| Formula | System | Method | Remark | Average Bader charge on the cations of cation plane 1, counting from the surface of higher vacuum energy [e] | Average Bader charge on the cations of cation plane 2, counting from the surface of higher vacuum energy [e] | Average Bader charge on the cations of cation plane 3, counting from the surface of higher vacuum energy [e] | Average Bader charge on the cations of cation plane 4, counting from the surface of higher vacuum energy [e] | Average Bader charge on the cations of cation plane 5, counting from the surface of higher vacuum energy [e] |
|---|---|---|---|---|---|---|---|---|
| a free-standing (210) film of 5 cation layers cut from antipolar orthorhombic (Pbca) ZrO2 | indexed on a 10.1 × 5.3 × 5.1 Å cell, bare | r2SCAN+rVV10 | not checked against measurements | 2.59 | 2.66 | 2.68 | 2.66 | 2.59 |